a-In₀.₄₅Sn₀.₄W₀.₁₅O₁.₉₂₅
functional: r2SCAN with HSE06's shift
remark: a learned potential made the glass
theoretical band gap energy by the Tauc method: 3.054 eV
optical constant n at 633 nm: 2.071

amorphous AlN, V on Al's site
functional: DFT-HSE06
remark: this method failed its lab check in oxides; a learned potential made the glass
CTL standard deviation across sites, (+2/+1), relative to E_VBM: 0.28 eV
CTL standard deviation across sites, (+1/0), relative to E_VBM: 0.38 eV
CTL standard deviation across sites, (0/-1), relative to E_VBM: 0.41 eV

amorphous Si82Y18 oxide
functional: r2SCAN+rVV10
remark: a learned potential made the glass
harmonic lattice specific heat CV at 500 K: 0.837 J/(g K)
harmonic lattice specific heat CV at 600 K: 0.888 J/(g K)

a-Ge₂₁S₇₀Si₉
functional: DFT-HSE06
remark: a learned potential made the glass
theoretical band gap excluding tail states: 3.322 eV

a-Si₀.₄La₀.₃₇Al₀.₂₃OxNy (N/(N+O) = 0.2)
functional: DFT-r2SCAN
remark: a learned potential made the glass
energy of formation: -2.891 eV per atom

a-Ge₂₂Se₁₅Te₆₃
functional: r2SCAN with HSE06's shift
remark: a learned potential made the glass
optical constant n at 1550 nm: 4.125

a-O₈Si₉₂ (density 2.261 g/cm³)
functional: r2SCAN+rVV10
remark: a learned potential made the glass
mean Born effective charge (BEC) on oxygen atoms: -2.89 e
mean Born effective charge (BEC) on silicon atoms: 0.25 e

a-Sn₀.₅₂Ge₀.₃In₀.₁₈O₁.₉₁
functional: r2SCAN+rVV10
remark: a learned potential made the glass
harmonic lattice specific heat CV at 500 K: 0.476 J/(g K)
harmonic lattice specific heat CV at 600 K: 0.493 J/(g K)